Simulation summary

r²SCAN+rVV10 gives the (211) surface of antipolar orthorhombic (Pbca) Hf0.5Zr0.5O2 (long axis a, with water at a chemical potential of -1.0 eV from a free molecule's energy at 0 K, lowest termination found) (remark: not checked against measurements) a water coverage of 8.9 H2O per nm².

a collision-limit estimate on r²SCAN-D4//PBE0-D3(BJ) predicts that the gas-phase reaction TiEt(OMe)3 → TiEt(OMe)2 + OMe (remark: not checked against measurements) has an upper bound on log10(k∞/s⁻¹) at 200 °C of -28.0, an upper bound on log10(k∞/s⁻¹) at 300 °C of -19.7 and an upper bound on log10(k∞/s⁻¹) at 400 °C of -13.8.

r²SCAN + Landauer transport gives zinc on the Al sublattice at the Σ3 (112)[1-10] symmetric tilt grain boundary in NiAl with the CsCl structure (1.24 solute atoms per nm²) (remark: this method missed its lab check on pure metals' clean boundaries; may not be converged) an additional specific resistance due to the solute of 0.003 fΩ m², a RA product of 0.294 fΩ m², an average electron reflection coefficient of 23.5 % and a conductance per area from the Landauer formula of 0.8007 ×10¹⁵ S/m².

rev-vdW-DF2 predicts that a parallel bilayer of WS2 in AbA BcB stacking (under a vertical pressure of 0.5 GPa, sites lettered from the bottom, anions in capitals) (remark: not checked against measurements; sensitive to the choice of valence shells) has a vertical distance between the nearest atomic planes of adjacent layers of 2.989 Å.

DFT-HSE06 predicts that polar orthorhombic HfO2 (space group 29) with cation-site B at 6.25% and compensating O vacancies on 1.56% of the O sublattice (stress-free, one quasi-random Hf30B2O63 cell, single domain, axis 1 the long one and 3 along the polarization as counted from fluorite) (remark: not checked against measurements) has an elastic tensor component C11 of 323 GPa, an elastic tensor component C22 of 373 GPa, an elastic tensor component C33 of 384 GPa, an elastic tensor component C23 of 120 GPa, an elastic tensor component C13 of 98 GPa and an elastic tensor component C12 of 119 GPa.

r²SCAN + Landauer transport gives Si solute at the fcc Cu Σ3 (111)[1-10] STGB (coherent twin) (substituting for Cu, 6.02 solute atoms per nm²) (remark: this method missed its lab check on pure metals' clean boundaries; the solute hardly binds there; the solute's site lies off the boundary plane; may not be converged) an additional specific resistance due to the solute of 0.189 fΩ m², a RA product of 0.214 fΩ m², an average electron reflection coefficient of 19.2 % and a conductance per area from the Landauer formula of 0.9009 ×10¹⁵ S/m².

LAK on r²SCAN geometries gives a Zn atom (bonded to 4 O; to 5 O without the defect; 3.02 Å from the defect) at interstitial H (charge +1; as a hydroxyl; nearest metals Ga at 2.5 Å, Ga at 2.5 Å, Zn at 2.5 Å, Zn at 2.5 Å and Ga at 2.6 Å) in amorphous Ga-Zn oxide (Ga:Zn = 5:1) (remark: such values missed their lab check; a learned potential made the glass; includes a lasting rearrangement of the glass) a ⁶⁷Zn quadrupole coupling constant (C_Q) of 15.7 MHz.

r²SCAN+rVV10 predicts that a free-standing (100) film of 6 cation layers cut from polar orthorhombic (Pca21) ZrO2 (polar axis c, with 1 × (O replaced by 2 F) on each face per 26 Å² cell) (remark: not checked against measurements) has a bulk-referenced out-of-plane strain between cation planes 1 and 2 (labeled from the surface, two-face average) of 0.4 %, a bulk-referenced out-of-plane strain between cation planes 2 and 3 (labeled from the surface, two-face average) of 0.3 % and a bulk-referenced out-of-plane strain between cation planes 3 and 4 (labeled from the surface, two-face average) of 0.2 %.

r²SCAN+rVV10 predicts that a surface Co atom (bonded to 9 Co, and to 2 C of the adsorbate; 0.1 Å above the adsorbate-free surface's top heavy atom) beside the adsorbed product of the step aniline → NHPh* + H* (aniline dissociates at a bond to H) on clean (0001) surface of cobalt (coverage 1.19 per nm²) (remark: the product may have lower forms) has a Co-Co bond length (min) of 2.43 Å, a d_max(Co–Co) of 2.58 Å, a min. Co-C bond length (C in adsorbate) of 2.03 Å and a Co-C bond length to adsorbate (max) of 2.30 Å.

DFT-r2SCAN gives the 90 O atoms in amorphous oxide with a metal composition of In:Ga:Zn = 1:1:2 (defect-free, quenched sample 3) (remark: not checked against measurements; a learned potential made the glass) an O 1s XPS binding energy shift from the all-O average (initial-state approximation, mean of the 7 sites bonded to 2 Ga and 1 Zn) of 0.11 eV, an O 1s XPS binding energy shift from the all-O average (initial-state approximation, mean of the 3 sites bonded to 2 Ga and 2 Zn) of 0.47 eV, an O 1s XPS binding energy shift from the all-O average (initial-state approximation, mean of the 6 sites bonded to 1 Ga and 2 Zn) of -0.44 eV, an O 1s XPS binding energy shift from the all-O average (initial-state approximation, mean of the 10 sites bonded to 1 Ga and 3 Zn) of 0.15 eV, an O 1s XPS binding energy shift from the all-O average (initial-state approximation, mean of the 5 sites bonded to 2 In and 1 Ga) of 0.07 eV and a mean initial-state O 1s BE shift from the all-site mean for the 7 sites with 2 In, 1 Ga and 1 Zn nearest neighbours of 0.02 eV.

HSE06 on r²SCAN geometries gives an O atom (bonded to 1 Ga and 2 Zn; 3.10 Å from the defect) at an O vacancy holding one H (charge +1; as H on metal; the missing O was bonded to 2 In and 2 Zn; nearest metals Zn at 1.8 Å, Zn at 1.9 Å, In at 2.0 Å, In at 2.6 Å and In at 3.7 Å) in amorphous In-Ga-Zn oxide (In:Ga:Zn = 4:2:3) (remark: such values missed their lab check; a learned potential made the glass) a NQCC C_Q for ¹⁷O of 5.05 MHz.

rev-vdW-DF2 gives SiH2OCH(CH3)2 adsorbed on Si-terminated C54-TiSi2(111) a d(O_ads–Si_surf), shortest of 1.86 Å, a d(Si_ads–Ti_surf), shortest of 2.57 Å, a shortest bond between an Si atom of the adsorbate and an Si atom of the surface of 2.78 Å, a C-C bond length of the adsorbed species of 1.52 Å, a carbon–oxygen bond length in the adsorbate of 1.48 Å and an oxygen–silicon bond length in the adsorbate of 1.81 Å.